{"compound": "Hf2IrCo2 intermetallic", "space_group": "P4/mbm", "system": "(101) face, 9.1 Å film", "method": "DFT-r2SCAN", "WF [eV]": 3.71}
{"compound": "Ta4PtNi intermetallic", "system": "film with its surfaces parallel to the (101) planes, about 8 Å thick, with Cu for the outermost Ni", "method": "DFT-HSE06", "WF [eV]": 4.44}
{"compound": "BFe2SiY (100) surface", "space_group": "I4mm", "system": "5.6 Å film", "method": "DFT-r2SCAN", "WF [eV]": 3.88}
{"compound": "Fe8Ga intermetallic", "space_group": "I4/mmm", "system": "(110) face, 17.9 Å film", "method": "r2SCAN+rVV10", "WF [eV]": 4.86}
{"compound": "TiV2Ru", "space_group": "F-43m", "system": "(110) surface, 10.6 Å film", "method": "DFT-r2SCAN", "WF [eV]": 4.51}
{"compound": "Zr6MoRh intermetallic", "space_group": "I4/mmm", "system": "(100) face, 11.6 Å film", "method": "DFT-r2SCAN", "WF [eV]": 3.97}
{"compound": "Mg5VRh6 intermetallic", "space_group": "Cmmm", "system": "(010) face, 12.9 Å film", "method": "N12", "WF [eV]": 3.68}
{"compound": "CoNiZn2", "space_group": "Fm-3m", "system": "(110) surface, 8.0 Å film", "method": "BEEF-vdW", "WF [eV]": 4.67}